HSE06 run on intermetallic MgLaPt2Al2 (P-3m1) finished: density of states within about 0.2 eV of the Fermi level = 0.492 states/eV per atom
HSE06 run on intermetallic Au5Zn3 (P4/mmm), external pressure of 5 GPa finished: density of states within about 0.2 eV of the Fermi level = 0.185 states/eV per atom
PBEsol run on hafnium zirconium oxide Hf5ZrO2 (C2) finished: volume = 16.8 Å³/atom
r²SCAN+D3(BJ) run on C5H5BrClN (Pca21), external pressure of 1 GPa finished: electron effective mass = 2.91 m_e
HSE06 run on AsBr2ClSr3 (P4/mmm), -1% biaxial strain parallel to (001) finished: electron effective mass = 0.40 m_e
PBEsol run on intermetallic La2Ni17 (R-3m) finished: transverse speed of sound in a polycrystal = 2.943 km/s, elastic Debye temperature = 422.0 K
PBEsol+D3(BJ) run on lead zinc sulfide Pb2Zn5S7 (R3m) finished: volume = 22.1 Å³/atom
rVV10 run on C10H6Br2AgI4N2 (P-1), external pressure of 3 GPa (remark: doubtful: it relaxed to a cell whose proportions differ from the given one's by over 8%) finished: volume = 15.6 Å³/atom
PBEsol run on C (C2/m), -0.5% uniaxial strain along [100] finished: hole mass (harmonic mean over directions) = 0.524 m_e, energy relative to the unstrained cell = 0.580 meV/atom, uniaxial stress, positive in tension = -5.806 GPa [experiment: unstrained C (diamond, Fd-3m): hole mass 1.1 m_e (300 K)]
PBEsol run on BrCsF6 (R-3m) finished: formation energy = -1.62 eV/atom
GAM run on strontium telluride Sr4Te3 (R-3m), uniaxially strained by -2.4% along [1-100] finished: energy relative to the unstrained cell = 2.930 meV/atom, uniaxial stress, positive in tension = -0.798 GPa
Stillinger-Weber (force field) run on cadmium mercury zinc telluride CdHg3Zn4Te8 (P3m1) finished: bulk modulus = 48 GPa
r²SCAN+rVV10 run on GeSe4Sn2Zn (Pm) finished: formation energy = -0.43 eV/atom
r2SCAN run on intermetallic MnAgCuAl (F-43m) finished: volume = 14.7 Å³/atom
BEEF-vdW run on platinum indium germanide Pt6InGe (Fmmm) finished: volume = 16.5 Å³/atom
r2SCAN run on intermetallic CoNi2Hg (P4/mmm), lattice fixed to that of CoNi2Zn finished: elastic constant C12 = 233.9 GPa, elastic constant C13 = 297.1 GPa, elastic constant C33 = 393.4 GPa, elastic constant C44 = 130.1 GPa, largest spin moment on one atom = 1.928 μB, Poisson's ratio (Hill average) = 0.362